Calculated properties

Q: What does HSE06 hybrid DFT give for near-interface V_Ge in a SiO2/Si0.5Ge0.5(001) stack (Si0.5Ge0.5 strained to the Si lattice) (depth in Si0.5Ge0.5 = 3.3 Å relative to interface 2, first-shell neighbours 2×Ge, 2×Si) (remark: one site in one model; one charge is only metastable; a nearby site is lower; a lower state of another sort isn't counted; includes a wider rearrangement of the stack; its rebonding leaves an atom further out short of a bond; not converged with the cell's size; this method missed its lab check)?
A: The transition level above valence band of Si0.5Ge0.5 (-1/-2) is 1.21 eV, the transition level below conduction band of Si0.5Ge0.5 (-1/-2) is -0.47 eV, the transition level above valence band of amorphous SiO2 (-1/-2) is 5.89 eV and the transition level below conduction band of amorphous SiO2 (-1/-2) is 1.58 eV.

Task: estimate the transition-state theory with Eckart tunneling on PW6B95-D3(BJ)//ωB97X-D3(BJ) result for the protonolysis reaction WCl5I(g) + HI(g) → WCl4I2(g) + HCl(g) (remark: the same calculation in ωB97M-V missed its lab check on rates).
Answer: log10 of the rate constant in cm³ molecule⁻¹ s⁻¹ (100 °C, high-pressure limit) -29.1, log10 of the rate constant in cm³ molecule⁻¹ s⁻¹ (200 °C, high-pressure limit) -25.7, log10 of the rate constant in cm³ molecule⁻¹ s⁻¹ (300 °C, high-pressure limit) -23.5 and log10 of the rate constant in cm³ molecule⁻¹ s⁻¹ (400 °C, high-pressure limit) -21.9

Task: estimate the HSE06-D3(BJ)//r2SCAN+rVV10 result for the etch step *GaF + HCl(g) → *GaF-Cl + H (on 1 N), where Cl is shared with Ga (HCl splitting its H-Cl bond) on (0001) surface of GaN with an F : top-Ga ratio of 3 : 4 (site with one Ga atom initially bonded to one F (1.77 Å) and three N (1.95, 1.97, 1.97 Å), 1.05 nm² surface cell) (remark: not checked against measurements; other bonds change too; the polar slab has an unscreened field).
Answer: reaction energy (from the separated reactants to the product) -0.81 eV

Q: What does r2SCAN meta-GGA give for an In atom (bonded to 5 O; 2.54 Å from the defect) at an O vacancy (charge +2; the missing O was bonded to 1 In and 2 Ga; nearest metals Ga at 1.7 Å, Ga at 2.0 Å, In at 2.5 Å, Ga at 3.0 Å and Ga at 3.0 Å) in non-crystalline In-Ga oxide of metal composition In:Ga = 1:2 (remark: not checked against measurements; a learned potential made the glass; without the cell's charged background, about 0.2 eV higher per unit of positive charge; with the core hole its sign may differ)?
A: The initial-state In 1s binding-energy shift (relative to its element's mean in the defect-free film) is 0.55 eV and the initial-state In 1s binding-energy shift (relative to the same atom without the defect) is 0.27 eV.

Task: estimate the ωB97X-D3(BJ) result for the reactant complex of the gas-phase protolysis Cu(hfac)(cod) + CH3OH → Cu(CH3O)(cod) + Hhfac (singlet; Hhfac: hexafluoroacetylacetone (enol), cod: 1,5-cyclooctadiene, hfac: hexafluoroacetylacetonate).
Answer: Cu-O distance (bond that the reaction breaks) 2.01 Å, Cu-O Mayer bond order (bond that the reaction breaks) 0.73, H-O distance (bond that the reaction breaks) 0.97 Å, H-O Mayer bond order (bond that the reaction breaks) 0.95, Cu-O distance (bond that the reaction forms) 3.66 Å and Cu-O Mayer bond order (bond that the reaction forms) 0.02

Q: What does DD-PBE0 on HSE06 geometries give for substitutional molybdenum on the indium site next to a native oxygen interstitial in bixbyite indium oxide in Ia-3 (charge 0, spin 1/2, on the In site with 6 O at a mean 2.19 Å, about C1 symmetry, nucleus: Mo with 7 O at 1.80 to 2.38 Å, part of the defect and with the most spin) (remark: not checked against measurements)?
A: The quadrupole coupling eQVzz/h of ⁹⁵Mo is -9.49 MHz.

Task: estimate the harmonic transition-state theory on r2SCAN+rVV10//rev-vdW-DF2 result for the reaction CH3CH(CH3)OH* → CH3C(CH3)OH* + H* on Mo(110) precovered with 5.3 Br per nm² (1.12 nm² cell) (remark: the same calculation in rev-vdW-DF2 missed its lab check on clean surfaces' barriers; the layer rearranges into a higher form than its reference, and a lower one may exist; may be too fast, as any rise to the separated fragments isn't counted).
Answer: log10 of the forward rate constant in s⁻¹ (200 °C) 0.5, log10 of the forward rate constant in s⁻¹ (300 °C) 2.6, log10 of the forward rate constant in s⁻¹ (400 °C) 4.1 and log10 of the reaction probability per collision from the gas (300 °C, if the layer doesn't block it) -7.3

Q: What does r2SCAN with semicore states give for an O atom (bonded to 1 Ga and 2 Zn at 1.83 to 2.00 Å) in non-crystalline Ga-Zn oxide of metal composition Ga:Zn = 1:5 (sample 4, generated by quenching, no defect introduced) (remark: such values missed their lab check; a learned potential made the glass)?
A: The quadrupole coupling C_Q of ¹⁷O is 4.09 MHz.

Q: What does r2SCAN+rVV10 give for SiH2Cl2 adsorbed at the bare WC(0001) surface terminated by W atoms (associative (non-dissociative) adsorption at 1.14 nm⁻²) (remark: at best metastable, as a reacted form is lower in r2SCAN+rVV10)?
A: The net Bader charge on the adsorbate is -0.80 e and the work function change on adsorption is 0.03 eV.

Task: estimate the HSE06 hybrid DFT result for substitutional F on the N site near the interface of SiO2 on the polar faces of GaN (Ga-face GaN(0001)/SiO2, interface no. 1, 3.2 Å on the GaN side) (remark: one site in one model; this method missed its lab check).
Answer: transition level above valence band of GaN (+2/0) 2.52 eV

Q: What does r2SCAN with semicore states give for an O atom (bonded to 1 In and 2 Ga at 1.85 to 2.16 Å) in amorphous In-Ga oxide (In:Ga = 1:5) (defect-free, quenched sample 4) (remark: such values missed their lab check; a learned potential made the glass)?
A: The quadrupole coupling C_Q of ¹⁷O is 5.90 MHz.

Q: What does r2SCAN meta-GGA give for a Ga atom (bonded to 4 O; 2.82 Å from the defect) at interstitial H (charge -1; as H on metal; nearest metals Ga at 1.5 Å, Ga at 2.7 Å, Ga at 2.8 Å, Ga at 3.2 Å and Zn at 3.4 Å) in non-crystalline Ga-Zn oxide of metal composition Ga:Zn = 5:1 (remark: not checked against measurements; a learned potential made the glass; usually not the lowest form at this charge; without the cell's charged background, about 0.2 eV higher per unit of positive charge; with the core hole its sign may differ)?
A: The initial-state Ga 1s binding-energy shift (relative to its element's mean in the defect-free film) is 0.13 eV and the initial-state Ga 1s binding-energy shift (relative to the same atom without the defect) is 0.08 eV.